HF-induced Si–O bond scission in Si(CH3)2(OH)–OSiH3 (low-k OSG cluster model) in water, 3 extra explicit H2O, [etchant] = 1 M, associative pathway
functional: ωB97M-V/SMD//B3LYP-D4
remark: this method missed its lab check
Gibbs energy barrier at 25 °C (largest rise from the reactants or any minimum reached first): 82.6 kJ/mol
log10 of the Eyring rate per bond in s⁻¹ (25 °C, 1 mol/L of etchant): -1.7
log10 of the second-order Eyring rate constant per bond in L mol⁻¹ s⁻¹ (25 °C, dilute limit): -1.7

aqueous oxidation of the Si-Si bond of Si(OSiH3)3-SiH3 (a cluster model of silicon under its native oxide) by H2O2, 3 extra explicit H2O, [etchant] = 1 M, multistep oxidation, not the lowest path found
functional: LC-ωPBE-D3(BJ)/SMD//B3LYP-D4
remark: this method missed its lab check
Gibbs energy barrier at 25 °C (largest rise from the reactants or any minimum reached first): 144.8 kJ/mol

Si–N bond cleavage in the silicon nitride cluster model Si(NH2)3-NHSiH3 by HF with HCl in aqueous solution, 3 further explicit waters, etchant at 1 mol/L, its parts already together, a second alternative to the lowest path found, associative path
functional: LC-ωPBE-D3(BJ)/SMD//B3LYP-D4
remark: this method missed its lab check; ωB97M-V's Si-N barriers are far below those from measured etch rates
Gibbs energy barrier at 25 °C (largest rise from the reactants or any minimum reached first): 67.3 kJ/mol

the aqueous cleavage of the Si-N bond of Si(OH)3-NH2 (a cluster model of silicon nitride) by acid hydrolysis with H3O⁺, no further explicit waters, etchant at 1 mol/L, associative path
functional: ωB97M-V/SMD//B3LYP-D4
remark: this method missed its lab check; with so few waters the separated reactants lie too high, so the etchant seems too reactive; ωB97M-V's Si-N barriers are far below those from measured etch rates
Gibbs energy barrier at 25 °C (largest rise from the reactants or any minimum reached first): 69.3 kJ/mol
log10 of the Eyring rate per bond in s⁻¹ (25 °C, 1 mol/L of etchant): 0.6

GeH(GeH3)2-SiH3 + HO2⁻ reaction in aqueous solution (Ge–Si bond oxidation, SiGe cluster model), 3 extra explicit H2O, [etchant] = 1 M, multistep oxidation, not the lowest path found
functional: LC-ωPBE-D3(BJ)/SMD//B3LYP-D4
remark: this method missed its lab check; ωB97M-V's barriers for Ge and SiGe are far above those from measured etch rates
Gibbs energy barrier at 25 °C (largest rise from the reactants or any minimum reached first): 76.1 kJ/mol

water-induced Ge–H bond scission in the GeH(GeH3)F–H cluster model of Ge in aqueous media, 3 additional explicit water molecules, pure water, associative mechanism
functional: PBE0-D3(BJ)/SMD//B3LYP-D4
remark: this method missed its lab check; ωB97M-V's barriers for Ge and SiGe are far above those from measured etch rates
Gibbs energy barrier at 25 °C (largest rise from the reactants or any minimum reached first): 128.3 kJ/mol
log10 of the Eyring rate per bond in s⁻¹ (25 °C, in pure water): -9.7

Si–Si bond breaking by F⁻ attack on Si(OH)2F-SiH3 in water (cluster model for Si), associative alternative to the lowest reaction path identified, at 1 M etchant with 3 more explicit waters
functional: ωB97M-V/SMD//B3LYP-D4
remark: this method missed its lab check
Gibbs energy barrier at 25 °C (largest rise from the reactants or any minimum reached first): 51.9 kJ/mol

the aqueous cleavage of the Si-N bond of Si(CH2SiH3)(OH)2-NHSiH3 (a cluster model of SiCN) by acid hydrolysis with H3O⁺, 3 further explicit waters, etchant at 1 mol/L, associative path
functional: r²SCAN-D4/SMD//B3LYP-D4
remark: this method missed its lab check; ωB97M-V's Si-N barriers are far below those from measured etch rates
Gibbs energy barrier at 25 °C (largest rise from the reactants or any minimum reached first): 41.4 kJ/mol
log10 of the Eyring rate per bond in s⁻¹ (25 °C, 1 mol/L of etchant): 5.5

aqueous Si–Si bond cleavage in SiH2(SiH3)-SiH3 (a cluster model of silicon) by H2O with the assistance of H3PO4, direct mechanism with no adduct intermediate, 3 additional explicit waters, etchant concentration 1 mol/L
functional: ωB97M-V/C-PCM//B3LYP-D4
remark: this method missed its lab check
Gibbs energy barrier at 25 °C (largest rise from the reactants or any minimum reached first): 151.4 kJ/mol
log10 of the Eyring rate per bond in s⁻¹ (25 °C, 1 mol/L of etchant): -13.7

Ge-Si bond breaking by H2O in the water-solvated Ge(SiH3)2F-SiH3 cluster model of SiGe, 3 additional explicit water molecules, pure water, direct pathway without an adduct, not the lowest path found
functional: PBE0-D3(BJ)/SMD//B3LYP-D4
remark: this method missed its lab check; ωB97M-V's barriers for Ge and SiGe are far above those from measured etch rates
Gibbs energy barrier at 25 °C (largest rise from the reactants or any minimum reached first): 166.2 kJ/mol

breaking of the B–O bond in the [B(OH)2F-OSiH3]⁻ cluster model of borosilicate glass by aqueous OH⁻, reactants plus 3 explicit H2O, etchant conc. 1 M, dissociative mechanism
functional: r²SCAN-D4/SMD//B3LYP-D4
remark: this method missed its lab check; continuum solvation is poor at so high a charge
Gibbs energy barrier at 25 °C (largest rise from the reactants or any minimum reached first): 63.8 kJ/mol
log10 of the Eyring rate per bond in s⁻¹ (25 °C, 1 mol/L of etchant): 1.6

reaction in water in which H2O2 oxidizes the Si–H bond of Si(SiH3)(OH)2–H (a molecular model of silicon), 3 extra explicit H2O, [etchant] = 1 M, multistep oxidation, not the lowest path found
functional: r²SCAN-D4/SMD//B3LYP-D4
remark: this method missed its lab check
Gibbs energy barrier at 25 °C (largest rise from the reactants or any minimum reached first): 59.8 kJ/mol

aqueous Si-N bond scission in Si(NH2)F2-NH2 (a cluster representing silicon nitride) by HF in the presence of H3O⁺, 3 additional explicit water molecules, 1 M preassociated etchant, alternative associative pathway, not the lowest path found
functional: LC-ωPBE-D3(BJ)/SMD//B3LYP-D4
remark: this method missed its lab check; rough, as a constrained structure stands in for a saddle; ωB97M-V's Si-N barriers are far below those from measured etch rates
Gibbs energy barrier at 25 °C (largest rise from the reactants or any minimum reached first): 81.3 kJ/mol

the aqueous cleavage of the Si-O bond of Si(OH)2-O in the ring Si(OH)2O(Si(OH)2O) (a cluster model of strained SiO2) by HF2⁻, 3 further explicit waters, etchant at 1 mol/L, associative path
functional: ωB97M-V/C-PCM//B3LYP-D4
remark: this method missed its lab check
Gibbs energy barrier at 25 °C (largest rise from the reactants or any minimum reached first): 16.9 kJ/mol
log10 of the Eyring rate per bond in s⁻¹ (25 °C, 1 mol/L of etchant): 9.8

the aqueous cleavage of the Si-O bond of Si(OSiH3)2(SiH3)-OSiH3 (a cluster model of silicon's native oxide) by water (helped by H3PO4), 3 further explicit waters, etchant at 1 mol/L, an alternative to the lowest path found, associative path
functional: r²SCAN-D4/SMD//B3LYP-D4
remark: this method missed its lab check
Gibbs energy barrier at 25 °C (largest rise from the reactants or any minimum reached first): 97.3 kJ/mol

the aqueous cleavage of the Ge-O bond of Ge(OH)3-OSi(OH)3 (a cluster model of SiGe's oxide) by H3PO4, 3 further explicit waters, etchant at 1 mol/L, associative path
functional: ωB97M-V/C-PCM//B3LYP-D4
remark: this method missed its lab check
Gibbs energy barrier at 25 °C (largest rise from the reactants or any minimum reached first): 38.3 kJ/mol
log10 of the Eyring rate per bond in s⁻¹ (25 °C, 1 mol/L of etchant): 6.1

HF2⁻-induced splitting of Si(OH)3-NHBH2 (SiBN model cluster) at its Si–N bond under aqueous conditions, 3 extra explicit H2O, [etchant] = 1 M, associative pathway
functional: r²SCAN-D4/SMD//B3LYP-D4
remark: this method missed its lab check; ωB97M-V's Si-N barriers are far below those from measured etch rates
Gibbs energy barrier at 25 °C (largest rise from the reactants or any minimum reached first): 65.6 kJ/mol
log10 of the Eyring rate per bond in s⁻¹ (25 °C, 1 mol/L of etchant): 1.3

reaction GeF3-GeH3 + H2O (Ge-Ge cleavage, aqueous, Ge cluster model), extra explicit H2O: 3, medium: pure water, path: associative, not the lowest found
functional: PBE0-D3(BJ)/SMD//B3LYP-D4
remark: this method missed its lab check; ωB97M-V's barriers for Ge and SiGe are far above those from measured etch rates
Gibbs energy barrier at 25 °C (largest rise from the reactants or any minimum reached first): 188.5 kJ/mol

aqueous cleavage of the As-O bond of As(OH)2-OAs(OH)2 (a cluster model of the native oxide of a III-V compound of As) by water, 3 additional explicit water molecules, pure water, associative mechanism
functional: LC-ωPBE-D3(BJ)/SMD//B3LYP-D4
remark: this method missed its lab check
Gibbs energy barrier at 25 °C (largest rise from the reactants or any minimum reached first): 86.6 kJ/mol
log10 of the Eyring rate per bond in s⁻¹ (25 °C, in pure water): -2.4

aqueous cleavage of the Si-Si bond of Si(BH3⁻)(SiH3)(OH)-SiH3 (a cluster model of silicon with boron) by HF2⁻, direct mechanism with no adduct intermediate, 3 additional explicit waters, etchant concentration 1 mol/L
functional: LC-ωPBE-D3(BJ)/SMD//B3LYP-D4
remark: this method missed its lab check; continuum solvation is poor at so high a charge
Gibbs energy barrier at 25 °C (largest rise from the reactants or any minimum reached first): 108.9 kJ/mol
log10 of the Eyring rate per bond in s⁻¹ (25 °C, 1 mol/L of etchant): -6.3

the aqueous cleavage of the Si-Ge bond of Si(GeH3)(OH)2-GeH3 (a cluster model of SiGe) by HF with acetic acid, 3 further explicit waters, etchant at 1 mol/L, its parts already together, associative path
functional: r²SCAN-D4/SMD//B3LYP-D4
remark: this method missed its lab check; ωB97M-V's barriers for Ge and SiGe are far above those from measured etch rates
Gibbs energy barrier at 25 °C (largest rise from the reactants or any minimum reached first): 48.2 kJ/mol
log10 of the Eyring rate per bond in s⁻¹ (25 °C, 1 mol/L of preassociated etchant): 4.3

the aqueous oxidation of the Ge-Si bond of GeH2(SiH3)-SiH3 (a cluster model of SiGe) by H2O2 with NH3, 3 further explicit waters, etchant at 1 mol/L, its parts already together, multistep oxidation
functional: r²SCAN-D4/SMD//B3LYP-D4
remark: this method missed its lab check; the vibrations don't confirm a saddle; ωB97M-V's barriers for Ge and SiGe are far above those from measured etch rates
Gibbs energy barrier at 25 °C (largest rise from the reactants or any minimum reached first): 76.4 kJ/mol
log10 of the Eyring rate per bond in s⁻¹ (25 °C, 1 mol/L of preassociated etchant): -0.6

Si–O bond-breaking reaction of water with Si(OH)F2-OSiH3 (a cluster mimicking SiO2) promoted by aqueous ethane-1,2-diamine, associative alternative to the lowest reaction path identified, at 1 M etchant with 3 more explicit waters
functional: PBE0-D3(BJ)/SMD//B3LYP-D4
remark: this method missed its lab check
Gibbs energy barrier at 25 °C (largest rise from the reactants or any minimum reached first): 45.8 kJ/mol

Si-H bond cleavage in Si(SiH3)(SnH3)(OH)-H (SiGeSn cluster model) by aqueous OH⁻, associative alternative to the lowest reaction path identified, at 1 M etchant with 3 more explicit waters
functional: ωB97M-V/SMD//B3LYP-D4
remark: this method missed its lab check
Gibbs energy barrier at 25 °C (largest rise from the reactants or any minimum reached first): 61.1 kJ/mol

Si–F bond cleavage in Si(OH)F2-F by OH⁻ in aqueous solution, associative alternative to the lowest reaction path identified, at 1 M etchant with 3 more explicit waters
functional: DLPNO-CCSD(T)/CBS//B3LYP-D4 plus ωB97M-V/SMD solvation
remark: this method missed its lab check
Gibbs energy barrier at 25 °C (largest rise from the reactants or any minimum reached first): 61.2 kJ/mol

joint attack of HF and H3O⁺ on Si(OH)3-OSn(OH)3 (a cluster representing tin silicate) that breaks the Si–O bond in water, microsolvated by 3 additional H2O, c(preassociated etchant) = 1 mol/L, associative path
functional: PBE0-D3(BJ)/SMD//B3LYP-D4
remark: this method missed its lab check; the metal has fewer neighbors than in many solids, so may react far more easily than its film; the metal may hold too few waters; forms with a further bridge, which can be much lower, were left out
Gibbs energy barrier at 25 °C (largest rise from the reactants or any minimum reached first): 49.3 kJ/mol
log10 of the Eyring rate per bond in s⁻¹ (25 °C, 1 mol/L of preassociated etchant): 4.1

H2PO4⁻-assisted hydrolysis of the Si–N bond in SiF3-N(SiH3)2 (a silicon nitride cluster model) in aqueous solution, 3 extra explicit H2O, [etchant] = 1 M, associative pathway
functional: r²SCAN-D4/SMD//B3LYP-D4
remark: this method missed its lab check; another path, with a much lower barrier, may be taken instead; ωB97M-V's Si-N barriers are far below those from measured etch rates
Gibbs energy barrier at 25 °C (largest rise from the reactants or any minimum reached first, even off the path): 39.7 kJ/mol
log10 of the Eyring rate per bond in s⁻¹ (25 °C, 1 mol/L of etchant): 5.8

the aqueous cleavage of the Ge-O bond of GeF3-OSiH3 (a cluster model of SiGe's oxide) by H3PO4, 3 further explicit waters, etchant at 1 mol/L, associative path
functional: PBE0-D3(BJ)/SMD//B3LYP-D4
remark: this method missed its lab check
Gibbs energy barrier at 25 °C (largest rise from the reactants or any minimum reached first): 48.1 kJ/mol
log10 of the Eyring rate per bond in s⁻¹ (25 °C, 1 mol/L of etchant): 4.4

hydrolytic Si–N scission by liquid H2O in a Si(OH)3-NH2 cluster representing silicon nitride, 4 additional explicit water molecules, pure water, associative mechanism
functional: PBE0-D3(BJ)/SMD//B3LYP-D4
remark: this method missed its lab check; ωB97M-V's Si-N barriers are far below those from measured etch rates
Gibbs energy barrier at 25 °C (largest rise from the reactants or any minimum reached first): 47.7 kJ/mol
log10 of the Eyring rate per bond in s⁻¹ (25 °C, in pure water): 4.4

the aqueous cleavage of the Si-N bond of Si(OH)3-N(SiH3)2 (a cluster model of silicon nitride) by water (helped by F⁻), 3 further explicit waters, etchant at 1 mol/L, direct path with no adduct
functional: PBE0-D3(BJ)/SMD//B3LYP-D4
remark: this method missed its lab check; ωB97M-V's Si-N barriers are far below those from measured etch rates
Gibbs energy barrier at 25 °C (largest rise from the reactants or any minimum reached first): 97.7 kJ/mol
log10 of the Eyring rate per bond in s⁻¹ (25 °C, 1 mol/L of etchant): -4.3

In-O bond-breaking reaction in aqueous etching of In silicate by the F⁻ ion (cluster model In(OH)2(H2O)-OSi(OH)3), 3 added explicit waters, c(etchant) = 1 mol/L, via initial addition of the new group to the metal
functional: LC-ωPBE-D3(BJ)/SMD//B3LYP-D4
remark: this method missed its lab check; the metal has fewer neighbors than in many solids, so may react far more easily than its film; the metal may hold too few waters; ωB97M-V's barriers on metals are below measured ones; forms with a further bridge, which can be much lower, were left out
Gibbs energy barrier at 25 °C (largest rise from the reactants or any minimum reached first): 31.2 kJ/mol
log10 of the Eyring rate per bond in s⁻¹ (25 °C, 1 mol/L of etchant): 7.3

cleavage of the Hf–O bond of the hafnium silicate cluster model HfF3-OSi(OH)3 by HF2⁻ in water, explicit solvation by 3 extra H2O, etchant conc. 1 M, alternate mechanism to the lowest found, via initial addition of the new ligand to the metal
functional: ωB97M-V/SMD//B3LYP-D4
remark: this method missed its lab check; the metal has fewer neighbors than in many solids, so may react far more easily than its film; the metal may hold too few waters; ωB97M-V's barriers on metals are below measured ones; forms with a further bridge, which can be much lower, were left out
Gibbs energy barrier at 25 °C (largest rise from the reactants or any minimum reached first): 45.2 kJ/mol